DFT results

According to AM05, Zn₆Se₂STe₃ [P31m, no. 157] has a hole effective mass (harmonic mean over directions) of 0.232 m_e and a maximum zone-centre vibrational frequency of the computational cell of 297.9 cm⁻¹.
Experiment gives Cu3Sn (orthorhombic Cu3Ti type, Pmmn) a density of 8.9 g/cm³. At the PBE level, Cu₃Sn [P6₃/mmc, no. 194] shows a length of lattice vector a of 5.599 angstrom, a lattice constant c of 4.301 angstrom, a mass density of 8.799 g/cm3, a mean distance to the closest neighbouring atom of 2.647 angstrom and a shortest interatomic distance of 2.610 angstrom.